formula, space group, theory, shear modulus [GPa], Young's modulus [GPa]
FePt4, I4/m, r2SCAN, 76, 207